Calculated properties

Crystal; Symmetry; System; Functional; Remark; Result
CSi₃; P3m1; neutral carbon vacancy, 36-atom simulation cell; RPBE; -; mean density of states in a window of roughly ±0.4 eV centred on EF 0.164 states/eV per atom
TiCo6Si6; P6/mmm; -; DFT (PBEsol); -; mean density of states in a window of roughly ±0.4 eV centred on EF 0.636 states/eV per atom
W3MoSi8; P2/m; neutral W vacancy (site 1 of 2), 24-atom cell; DFT-LDA; -; mean density of states in a window of roughly ±0.4 eV centred on EF 0.121 states/eV per atom
HfZrCN; R3m; neutral hydrogen in an interstitial position, 28-atom simulation cell; r²SCAN+rVV10; -; mean density of states in a window of roughly ±0.4 eV centred on EF 0.211 states/eV per atom
C15 NbCr₂; Fd3̄m; -; DFT (PBE); doubtful; mean density of states in a window of roughly ±0.4 eV centred on EF 1.013 states/eV per atom
Ti5Ge3; P63/mcm; -; WC; -; mean density of states in a window of roughly ±0.4 eV centred on EF 0.722 states/eV per atom
NbSSe; P6̄m2; arsenic-for-selenium substitution, 1/8 substitution; DFT-LDA; doubtful; mean density of states in a window of roughly ±0.4 eV centred on EF 0.741 states/eV per atom
WTiSe₄; -; two-dimensional crystal; r2SCAN meta-GGA; -; mean density of states in a window of roughly ±0.4 eV centred on EF 0.440 states/eV per atom
MgCu2-type ZrZn₂; -; -; DFT-LDA; -; mean density of states in a window of roughly ±0.4 eV centred on EF 0.965 states/eV per atom
Si₃C₂Ge; P3m1; -; DFT (PBEsol); -; mean density of states in a window of roughly ±0.4 eV centred on EF 0.192 states/eV per atom
Ti₃IrSi₄; Pm; germanium-for-silicon substitution (site 1 of 4), 1/16 substitution; r2SCAN meta-GGA; -; mean density of states in a window of roughly ±0.4 eV centred on EF 0.507 states/eV per atom
Heusler TiFe2Sn; Fm-3m; -; MS2; -; mean density of states in a window of roughly ±0.4 eV centred on EF 0.040 states/eV per atom
HfZr3Si8; C222; W substituting for Zr (next to 10 Si and 4 Zr), 16.7% W; PW91; -; mean density of states in a window of roughly ±0.4 eV centred on EF 0.297 states/eV per atom
IrPt₂PdSi₄; Pm; -; DFT (PBEsol); -; mean density of states in a window of roughly ±0.4 eV centred on EF 0.224 states/eV per atom
Ta₃NbC₄; Pm3̄m; -; LAK; -; "mean density of states in a window of roughly ±0.4 eV centred on EF 0.306 states/eV per atom; energy of mixing ΔE_mix (reference states: TaC and NbC, both in space group Fm3̄m) -2.840 meV per atom"
Cd₂NF; R3̄m; neutral cadmium vacancy, 28-atom simulation cell; DFT-LDA; doubtful; mean density of states in a window of roughly ±0.4 eV centred on EF 0.243 states/eV per atom
ScBiFe₂O₆; R3; -; DFT (PBE); "not the ground state; doubtful: the average over energy may be far from the value at the Fermi level itself, and can even change the other way"; "mean density of states in a window of roughly ±0.4 eV centred on EF 0.285 states/eV per atom; spin polarisation in the vicinity of the Fermi level -10.83 %"
Ba₂SrSi₆; P1̄; -; DFT (PBE); -; mean density of states in a window of roughly ±0.4 eV centred on EF 0.312 states/eV per atom
MgCu; P4mm; neutral copper vacancy (13-fold site), 24-atom simulation cell; DFT (PBEsol); -; mean density of states in a window of roughly ±0.4 eV centred on EF 0.338 states/eV per atom
IrCoNiAl₃; P4mm; -; DFT (PBEsol); -; "mean density of states in a window of roughly ±0.4 eV centred on EF 0.407 states/eV per atom; spin polarisation in the vicinity of the Fermi level 8.95 %; largest single-site spin moment (m_max) 0.464 Bohr magnetons"
LiFeP; P4/nmm; -; vdW-DF; -; mean density of states in a window of roughly ±0.4 eV centred on EF 0.558 states/eV per atom
TiCo₂NiSi₂; Pmc2₁; aluminum-for-silicon substitution (next to 5 Co, 3 Ni, 2 Si and 2 Ti), 25% Al-doped; r2SCAN meta-GGA; -; mean density of states in a window of roughly ±0.4 eV centred on EF 0.605 states/eV per atom
Ta₂Sn₂Se₇S; -; two-dimensional crystal; DFT (PBEsol); -; "mean density of states in a window of roughly ±0.4 eV centred on EF 0.342 states/eV per atom; enthalpy of mixing from the two-dimensional end members TaSnS₄ and TaSnSe₄ of the same structure type -4.327 meV per atom"
BAlSb₂; R3m; zinc-for-boron substitution, 1/7 substitution; r²SCAN+SOC; -; mean density of states in a window of roughly ±0.4 eV centred on EF 0.113 states/eV per atom